DFT results

[r2SCAN] kravtsovite (PdAg₂S): states at the Fermi level per eV per atom of its element (Pd 4d) = 0.14, states at the Fermi level per eV per atom of its element (Ag 4d) = 0.012, states at the Fermi level per eV per atom of its element (S 3p) = 0.10